Calculated properties

MS-B86bl predicts that Rh5Cu2 in Immm (remark: doubtful: it includes the strain energy of another functional's geometry) has a formation energy from the elements of 0.1 eV per atom.